Simulation summary

rhombohedral TaSiC2 [R3m]; PET-MAD-S 1.6 (machine-learned potential); bulk modulus B0: 207 GPa
tetragonal NaKHgTe2 [P-4m2], using the NaAgHgTe2 cell parameters; WC; calculated direct band gap: 0.351 eV
monoclinic Mo3CrN4 [P2/m], under biaxial strain of +3% in the (001) plane, other dimensions fixed; revPBE (remark: doubtful); mean density of states in a window of roughly ±0.2 eV centred on EF: 0.566 states/eV per atom
cubic WS3 [Pm-3m]; DFT-PBEsol; volume: 25.0 Å^3/atom